magnesium cadmium telluride (Mg3CdTe4) (space group No. 215), Gd at the Mg position, alloy with an ordered atomic arrangement by r2SCAN+rVV10 → shortest Gd–Te bond length, q = +1 2.97 Å, Gd off-site displacement, q = +1 0.02 Å, shortest Gd–Te bond length, q = -1 3.00 Å, Gd off-site displacement, q = -1 0.35 Å